Compound	Symmetry	Case	Theory	Remark	Result	measured
β-tin Si	I4_1/amd	neutral interstitial hydrogen atom (H_i), 32-atom supercell	PBE+D3(BJ)	-	density of states within about 0.4 eV of the Fermi energy 0.369 states/eV per atom	-
In2SeS	R3m	sheet, 1 layer	PBE+D3(BJ)	-	formation enthalpy -0.46 eV atom⁻¹	-
rhombohedral GaAlPSb	R3m	sulfur replacing phosphorus (S_P), 1 of 7 replaced	GGA-PBEsol	-	substitutional energy 0.37 eV	-
Ga6Te3SeS2	-	sheet	GGA-PBE	-	maximum zone-centre vibrational frequency of the computational cell 296.9 cm^-1	-
orthorhombic GaSbSeTe2	Imm2	-	GGA-PBE	doubtful: it includes the strain energy of another functional's geometry	formation enthalpy -0.09 eV atom⁻¹	-
cubic Fe4Co3Pd	Im-3m	-	GGA-PBE	doubtful	density of states within about 0.4 eV of the Fermi energy 0.943 states/eV per atom; degree of spin polarisation around E_F -67.12 %	-
MnNi3Al2	P4/mmm	Pd substituting for Ni (next to 8 Al), 1 in 12	r²SCAN	-	substitutional energy -0.23 eV	-
rutile TiO2	P42/mnm	(100) surface, 11.5 Å film	PET-OMat-S (machine-learned potential)	-	surface energy σ 0.65 J/m2	TiO2 (rutile, P42/mnm): mean surface energy = 2.2 J/m² (surface enthalpy)